Q: What does PBE0-D3(BJ)/SMD//B3LYP-D4 give for the oxidation of the Ge–H bond in the SiGe cluster model Ge(SiH3)3–H by ClO⁻ in water (3 further explicit waters, etchant at 1 mol/L, one-step oxidation) (remark: this method missed its lab check; the change with temperature is unreliable; B3LYP-D4 and ωB97M-V disagree, so the saddle may be misplaced; only the oxidant's O transfer was searched, and its Cl transfer may be much faster; ωB97M-V's barriers for Ge and SiGe are far above those from measured etch rates)?
A: The log10(k_Eyring/s⁻¹) per bond at 80 °C with 1 mol/L etchant is -1.4.

Task: estimate the PBEsol result for Ca-Si co-doped wurtzite GaN with 8.33% Ca and 8.33% Si on the cation sites ((0001) film at 0% biaxial strain, one quasi-random Ga40Ca4Si4N48 cell, single domain) (remark: not checked against measurements).
Answer: stiffness coefficient C11 303 GPa, stiffness coefficient C12 120 GPa, stiffness coefficient C13 100 GPa, stiffness coefficient C33 324 GPa and stiffness coefficient C44 79 GPa

Task: estimate the HSE06 ΔSCF on r2SCAN+rVV10 geometries result for a surface Si atom (bonded to 3 N, and to Cl of the adsorbate; 0.4 Å above the adsorbate-free surface's top heavy atom; Si-N 1.70 to 1.73 Å, Si-adsorbate Cl 2.04 Å) beside reacted SiCl4 (split into Cl2Si (on N) and 2 × Cl (on Si)) on bare (10-10) β-Si3N4 (coverage 0.76 per nm²) (remark: its lab check passed, but had no case like this; other products may be lower).
Answer: EB(Si 2p3/2) (adsorbate-free surface E_vac = 0, calibrated to one experimental line) 108.00 eV and Si 2p3/2 binding energy shift relative to the substrate peak 0.56 eV

Q: What does HISS give for an Al_{Si}-Va_{C} pair in 4H-SiC in P6_3mc (on the hexagonal site of C and the quasi-cubic site of Si, net spin 1 μB at charge 0 and 0 μB at charge -1) (remark: the spin is unsure; such barriers missed their lab check, and real ones can be far lower)?
A: The classical barrier for electron capture at charge state 0 (configuration-coordinate diagram) is 0.08 eV, the non-radiative electron-capture barrier by Marcus theory, starting from charge state 0 is 0.03 eV and the hole capture barrier from Marcus theory (initial charge state -1) is 2.11 eV.